Simulation summary

PBEsol on rescaled r2SCAN geometries predicts that a free-standing 1.11 nm thick (001) film of NiSi (space group Pnma, no. 62) (16-atomic-layer slab, Si-terminated on both sides, unrelaxed spacing of 0.59 Å to the subsurface Ni layer, ordered Cl adlayer of 5.9 atoms/nm² on the top surface) (remark: not checked against measurements) has an adsorption energy per Cl atom (against ½ Cl2, negative if bound, without zero-point energy) of -2.26 eV.

PBEsol on rescaled r2SCAN geometries predicts that a free-standing 1.3 nm thick (0001) film of TaN (space group P-6m2) (9 atomic layers, both faces Ta-terminated, with 6.7 Cl atoms/nm² adsorbed in an ordered layer on the top face) (remark: not checked against measurements; the adsorbed atoms are so close that they probably repel and overlap) has an adsorption energy per Cl atom (against ½ Cl2, negative if bound, without zero-point energy) of -3.39 eV.